DFT results

rev-vdW-DF2 gives CNH2* → NH2* + C* on Ru(10-11) (remark: this method missed its lab check) a barrier height from the adsorbed reactant to the transition state of 1.14 eV. r2SCAN+rVV10//rev-vdW-DF2 gives the F-transfer step from adsorbed PF2O to the Mo(110) surface, PF2O* → PFO* + F* (remark: the same calculation in rev-vdW-DF2 missed its lab check) a barrier height from the adsorbed reactant to the transition state of 0.52 eV.